Calculated properties

tetragonal PtS, substitutional rhenium impurity at the platinum site, on 1 of 16 sublattice sites
functional: vdW-DF-cx
remark: doubtful: the cell's symmetry or starting geometry may have kept it from a lower structure
net spin moment of the cell: 3.016 μB
largest spin moment on one atom: 2.047 μB

Hf2Ti3N4 (P-3m1), Mn substituting for Ti (3-fold site), 1 in 12
functional: HSEsol
remark: doubtful
net spin moment of the cell: 1.919 μB

tetragonal Fr2AgAuCl6 (I4/mmm, No. 139), neutral interstitial silver, 30-atom supercell
functional: PBEsol
remark: doubtful: the moment doesn't fit the electron count, so bands are partly filled on this k-mesh
net spin moment of the cell: 0.539 μB
largest spin moment on one atom: 0.088 μB

monoclinic P2S5 (C2/c, No. 15), substitutional silicon impurity at the phosphorus site, on 1 of 8 sublattice sites
functional: r²SCAN+D3(BJ)-ATM
net spin moment of the cell: 1 μB
largest spin moment on one atom: 0.340 μB

rhombohedral MgVI4 (R-3m, No. 166), substitutional barium impurity at the magnesium site, on 1 of 4 sublattice sites
functional: LDA
net spin moment of the cell: 12 μB
largest spin moment on one atom: 2.574 μB

monoclinic HfSnS4 (C2/m, No. 12), substitutional arsenic impurity at the sulfur site (next to 2 Hf and 1 Sn), on 1 of 24 sublattice sites
functional: rVV10
remark: doubtful: the moment doesn't fit the electron count, so bands are partly filled on this k-mesh
net spin moment of the cell: 1.223 μB
largest spin moment on one atom: 0.454 μB

CsCdN3O6 (R3), S substituting for N, 16.7% S
functional: PBEsol
net spin moment of the cell: 1 μB
largest spin moment on one atom: 0.158 μB

tetragonal Ba2CuSi2O7 (P-42_1m, No. 113), substitutional antimony impurity at the silicon site, on 1 of 8 sublattice sites
functional: B3LYP
net spin moment of the cell: 3 μB
largest spin moment on one atom: 0.746 μB

tetragonal Cs2TeI4 (I4/mmm, No. 139), substitutional antimony impurity at the tellurium site, on 1 of 4 sublattice sites
functional: HLE17
net spin moment of the cell: 1 μB
largest spin moment on one atom: 0.412 μB

Al7P2As5 (Cm), neutral As vacancy (site 4 of 5), 42-atom cell
functional: r²SCAN+D3(BJ)
net spin moment of the cell: 1 μB
largest spin moment on one atom: 0.097 μB

trigonal MgH6Cu3O6Cl2 (P-3m1, No. 164), neutral copper monovacancy, 36-atom supercell
functional: LDA
remark: doubtful
net spin moment of the cell: 0.000 μB
largest spin moment on one atom: 0.000 μB

monoclinic Ba2GeSe4 (P2_1/m, No. 11), substitutional iron impurity at the germanium site, on 1 of 4 sublattice sites
functional: r2SCAN
net spin moment of the cell: 4 μB
largest spin moment on one atom: 3.323 μB

monoclinic Ba2V3O9 (P2_1, No. 4), substitutional tungsten impurity at the vanadium site (site 2 of 3), on 1 of 6 sublattice sites
functional: HSE06
net spin moment of the cell: 3 μB

monoclinic Rb2ThPbS4 (P2/m, No. 10), substitutional bromine impurity at the sulfur site (next to 1 Pb, 3 Rb and 2 Th), x_Br = 6.25%
functional: r2SCAN
remark: doubtful: the moment doesn't fit the electron count, so bands are partly filled on this k-mesh
net spin moment of the cell: 0.833 μB
largest spin moment on one atom: 0.080 μB

In2Al2P3As (Cm), Sn substituting for As, 1 in 4
functional: DSH
remark: doubtful
net spin moment of the cell: 0.250 μB
largest spin moment on one atom: 0.042 μB

monoclinic CuInW2O8 (P2, No. 3), neutral tungsten monovacancy (site 2 of 2), 24-atom supercell
functional: WC
remark: doubtful: the moment doesn't fit the electron count, so bands are partly filled on this k-mesh
net spin moment of the cell: 1.705 μB
largest spin moment on one atom: 0.771 μB

ScGaAl2N4 (Cmmm), Si substituting for Ga, 1 in 4
functional: mBEEF
remark: doubtful
net spin moment of the cell: 0.435 μB
largest spin moment on one atom: 0.153 μB

Hg3Zn3S4Se2 (Pmm2), Sb substituting for S (site 1 of 4), 1 in 8
functional: r2SCAN
remark: doubtful: the moment doesn't fit the electron count, so bands are partly filled on this k-mesh
net spin moment of the cell: 0.501 μB
largest spin moment on one atom: 0.117 μB

chalcopyrite ZnSnP2 (I-42d, No. 122), substitutional nickel impurity at the zinc site, on 1 of 8 sublattice sites
functional: PBEsol
remark: doubtful: the moment doesn't fit the electron count, so bands are partly filled on this k-mesh
net spin moment of the cell: 0.591 μB
largest spin moment on one atom: 0.209 μB

Ca4Al6O13 (I-43m), As substituting for O (3-fold site), 1 in 26
functional: PBEsol
net spin moment of the cell: 1 μB
largest spin moment on one atom: 0.383 μB

orthorhombic MgCd2S2Se (Imm2, No. 44), substitutional bismuth impurity at the selenium site, on 1 of 5 sublattice sites
functional: r2SCAN
net spin moment of the cell: 1 μB
largest spin moment on one atom: 0.291 μB

hexagonal ordered In0.5Ga0.5Se0.5Te0.5 (P6_3mc, No. 186), substitutional lead impurity at the indium site, on 1 of 8 sublattice sites
functional: LDA+U
remark: doubtful: the moment doesn't fit the electron count, so bands are partly filled on this k-mesh
net spin moment of the cell: 0.555 μB
largest spin moment on one atom: 0.079 μB

NiTa2O6 (P42/mnm), In substituting for Ta, 1 in 8
functional: r²SCAN+rVV10
net spin moment of the cell: 6 μB
largest spin moment on one atom: 1.663 μB

YSc4AlN6 (Cm), neutral Sc vacancy (site 4 of 4), 24-atom cell
functional: optB86b-vdW
remark: doubtful: the moment doesn't fit the electron count, so bands are partly filled on this k-mesh
net spin moment of the cell: 1.649 μB
largest spin moment on one atom: 0.290 μB

orthorhombic ordered In0.25Ga0.25Al0.5N (Amm2, No. 38), neutral indium monovacancy, 32-atom supercell
functional: optB88-vdW
net spin moment of the cell: 3.001 μB
largest spin moment on one atom: 0.483 μB

orthorhombic Mg3V2O8 (Cmce, No. 64), substitutional indium impurity at the magnesium site (site 2 of 2), on 1 of 6 sublattice sites
functional: Hartree-Fock
remark: doubtful: the cell isn't fully relaxed
net spin moment of the cell: 1 μB
largest spin moment on one atom: 0.858 μB

trigonal InGa2TeSe2 (P3m1, No. 156), substitutional bismuth impurity at the tellurium site (site 2 of 2), on 1 of 8 sublattice sites
functional: r2SCAN
remark: doubtful: the moment doesn't fit the electron count, so bands are partly filled on this k-mesh
net spin moment of the cell: 0.556 μB
largest spin moment on one atom: 0.150 μB

rhombohedral In7Te10 (R32, No. 155), substitutional germanium impurity at the indium site (site 3 of 3), on 1 of 14 sublattice sites
functional: PBEsol
remark: doubtful
net spin moment of the cell: 0.455 μB
largest spin moment on one atom: 0.052 μB

rhombohedral ordered AlP0.6As0.2Sb0.2 (R3m, No. 160), substitutional oxygen impurity at the phosphorus site (site 2 of 3), on 1 of 12 sublattice sites
functional: r2SCAN
remark: doubtful
net spin moment of the cell: 0.996 μB

rhombohedral KOsF6 (R-3, No. 148), neutral fluorine monovacancy, 24-atom supercell
functional: PBEsol
net spin moment of the cell: 7.998 μB
largest spin moment on one atom: 2.145 μB

orthorhombic Rb2Mn3Se4 (Ibam, No. 72), neutral manganese monovacancy (site 2 of 2), 36-atom supercell
functional: r2SCAN
remark: not the ground state
net spin moment of the cell: 53 μB
largest spin moment on one atom: 4.429 μB

cubic Li6FeCl8 (Fm-3m, No. 225), substitutional bromine impurity at the chlorine site (6-fold site), x_Br = 12.5%
functional: PBEsol+U+SOC
net spin moment of the cell: 3.998 μB
largest spin moment on one atom: 3.722 μB